Q: What does GGA-PBEsol give for CsRbK₂ZnAs₂ in R3m?
A: The formation enthalpy is -0.42 eV atom⁻¹.

Q: What does HSE06 hybrid DFT give for TiWNi2Zn2 in P-3m1?
A: The formation enthalpy is -0.08 eV atom⁻¹.

Q: What does GGA-PBEsol give for Ga3AlN2Sb2 in Cm?
A: The formation enthalpy is -0.25 eV atom⁻¹.

Q: What does PET-MAD-S 1.6 (machine-learned potential) give for CsBrF in I4/mmm?
A: The formation enthalpy is -2.06 eV atom⁻¹.

Task: estimate the GGA-PBEsol result for Rh₂CdCu₃ in Cmmm.
Answer: formation enthalpy 0.06 eV atom⁻¹

Q: What does PET-MAD-S 1.6+D3(BJ) (machine-learned potential) give for Hf₂S₄Br₃Cl in P1?
A: The formation enthalpy is -1.55 eV atom⁻¹.

Q: What does vdW-DF-cx give for YAlCl₆ in C2?
A: The formation enthalpy is -2.07 eV atom⁻¹.

Task: estimate the GGA-PBEsol result for TiNiCu in I4mm.
Answer: formation enthalpy -0.33 eV atom⁻¹